Formula, Space group, Method, Energy relative to the C2221 structure [meV/atom]
alpha-quartz SiO2, P3221, Tersoff (force field), -25.22